Task: estimate the HSE06@PBE result for In2GaAlO6 (space group Cm) (-2% uniaxial strain along [010]).
Answer: calculated Eg^dir 3.190 eV

Task: estimate the rev-vdW-DF2 result for FeCoPtNi (space group Pmmm) (remark: doubtful: it includes the strain energy of another functional's geometry).
Answer: ΔEf -0.13 eV/atom